Calculated properties

crystal  system  method  remark  result
Al(Me-amd)(CH3)2 adsorbed on Al-terminated RuAl(100)  Me-amd: N,N'-dimethylacetamidinate  RPBE//rev-vdW-DF2  the same calculation in rev-vdW-DF2 missed its lab check  ΔE$_{ads}$ (negative for stable adsorption) 0.04 eV; E$_{form}$ using solid Al and CH$_{4}$, NH$_{3}$ and H$_{2}$ gases as references 5.67 eV
Rh(111) with adsorbed CH$_{2}$CHCHCH$_{2}$  -  rev-vdW-DF2  this method missed its lab check  ΔE$_{ads}$ (negative for stable adsorption) -2.32 eV; ΔE$_{form}$ (ref. CH$_{4}$(g) and H$_{2}$(g)) 2.45 eV